Computed values

[rev-vdW-DF2] Rh(acac)(cod) adsorbed on Rh(211) precovered with 11.2 H per nm², 1.78 nm² cell, acac: acetylacetonate, cod: 1,5-cyclooctadiene: net Bader charge on the adsorbate = -0.18 e, work function change on adsorption = -1.18 eV, highest harmonic wavenumber of the adsorbate = 3043 cm-1